{"formula": "Sr6SeSTe4", "sg": "#12", "xc": "DFT-PBEsol", "average volume per atom [Å³ per atom]": 33.2}
{"formula": "Ir7Ga", "sg": "#225", "xc": "DFT-PBEsol", "wavenumber of the lowest-lying optical phonon at the Brillouin zone centre (negative if imaginary) [cm⁻¹]": 78.26}
{"formula": "Ba2YS3", "sg": "#164", "xc": "AM05", "density of electronic states g(E) within roughly 0.2 eV on either side of the Fermi level [states/eV per atom]": 0.272}
{"formula": "NbVS5", "sg": "Pnma", "xc": "HISS", "remark": "doubtful", "calculated lowest direct bandgap [eV]": 0.342}
{"formula": "Cu2GaBTeSe3", "sg": "P1", "xc": "SCAN", "remark": "doubtful: it includes the strain energy of another functional's geometry", "Cu2GaBSe4–Cu2GaBTe4 mixing energy (I-4 endmembers as reference) [meV/atom]": 15.81}
{"formula": "Nb3W5", "sg": "#229", "xc": "DFT-PBEsol", "average volume per atom [Å³ per atom]": 16.3}
{"formula": "Ba3Al2MoO9", "sg": "P-3m1", "xc": "PET-OMAD-S (machine-learned potential)", "remark": "without LO-TO splitting", "highest phonon wavenumber at q = 0 (without LO–TO splitting) [cm⁻¹]": 725}
{"formula": "Ag6As2O6SeS", "sg": "#146", "xc": "TASK", "conduction-band effective mass [m0]": 0.32}
{"formula": "TaB2", "sg": "#194", "xc": "rSCAN", "density of electronic states g(E) within roughly 0.4 eV on either side of the Fermi level [states/eV per atom]": 0.100}
{"formula": "NiSn2", "sg": "#140", "xc": "PET-OMat-S (machine-learned potential)", "G_H [GPa]": 28.86, "Hill Young's modulus E_H [GPa]": 77.76, "C11 [GPa]": 133.4, "C12 [GPa]": 51.89, "C13 [GPa]": 63.78, "C33 [GPa]": 137.3}
{"formula": "CsTbS2", "sg": "#194", "xc": "DFT-r2SCAN", "remark": "without LO-TO splitting", "highest phonon wavenumber at q = 0 (without LO–TO splitting) [cm⁻¹]": 280}
{"formula": "HgAl2Se2Te2", "sg": "#5", "xc": "PET-OMat-S (machine-learned potential)", "G_H [GPa]": 16.97, "Hill Young's modulus E_H [GPa]": 42.47, "ν_H": 0.251, "longitudinal wave speed c_L in a polycrystal [km s⁻¹]": 3.132, "aggregate shear-wave velocity V_S [km s⁻¹]": 1.805, "Θ_D (elastic) [K]": 191.2}
{"formula": "VMoSi", "sg": "#46", "xc": "AM05", "remark": "doubtful: it includes the strain energy of another functional's geometry", "enthalpy of formation [eV per atom]": -0.46}
{"formula": "InGe2SbSe5", "sg": "P3m1", "xc": "DFT-HSE06", "remark": "doubtful: it includes the strain energy of another functional's geometry", "enthalpy of formation [eV per atom]": -0.27}
{"formula": "HgZn4Te5", "sg": "#119", "case": "under +2.4% shear between [100] and [001]", "xc": "DFT-PBEsol", "strain-induced change in total energy [meV/atom]": 1.519, "shearing stress [GPa]": 0.697}
{"formula": "Nb4InSiC2", "sg": "#187", "xc": "DFT-r2SCAN", "bulk resistivity at room temperature [micro-ohm cm]": 32.8}
{"formula": "B3N2P", "sg": "#44", "case": "biaxially strained by +3.6% in the (100) plane", "xc": "DFT-HSE06", "calculated lowest direct bandgap [eV]": 1.119}
{"formula": "BaLaNi2Sb2", "sg": "#164", "xc": "DFT-PBEsol", "density of electronic states g(E) within roughly 0.2 eV on either side of the Fermi level [states/eV per atom]": 0.716}
{"formula": "AuSnSb2", "sg": "#65", "case": "0.5 GPa", "xc": "DFT-PBEsol", "calculated energy band gap [eV]": 0.00}
{"formula": "AgAl7", "sg": "#225", "xc": "PET-OMat-S (machine-learned potential)", "remark": "without LO-TO splitting", "highest phonon wavenumber at q = 0 (without LO–TO splitting) [cm⁻¹]": 308}
{"formula": "Ti5Nb", "sg": "#191", "xc": "DFT-HSE06", "calculated energy band gap [eV]": 0.00}
{"formula": "AlGaN2", "sg": "#8", "xc": "SCAN0", "remark": "doubtful: it includes the strain energy of another functional's geometry", "AlN–GaN mixing energy (P63mc endmembers as reference) [meV/atom]": 4.676}
{"formula": "GaAl2B2N5", "sg": "#44", "xc": "HSE12", "calculated energy band gap [eV]": 4.22}
{"formula": "Ba3SrZnCd", "sg": "#38", "xc": "PET-MAD-S 1.6 (machine-learned potential)", "average volume per atom [Å³ per atom]": 43.5}